DFT results

DFT-r2SCAN predicts that KCuThS3 in Cmcm has a volume of 25.1 Å³ per atom.
DFT-PBEsol gives ZrNbNi6 in Cmmm a volume of 12.3 Å³ per atom.
DFT-r2SCAN gives InCu₁₆La₁₅O₁₆S₁₆ in I4mm, No. 107 a volume of 16.8 Å³ per atom.
vdW-DF3-opt2 predicts that TiW17S36 in P-6m2 has a volume of 17.9 Å³ per atom.
DFT-r2SCAN gives Sr2VSbO6 in Cmc21 a volume of 16.7 Å³ per atom.
DFT-r2SCAN gives BiLa₂O₂ in Cmce, No. 64 a volume of 23.9 Å³ per atom.
r2SCAN+rVV10 predicts that RbTaNb2O8 in P2/c has a volume of 14.1 Å³ per atom.
DFT-HSE06 predicts that LaHfSiB3O10 in Pc has a volume of 9.9 Å³ per atom.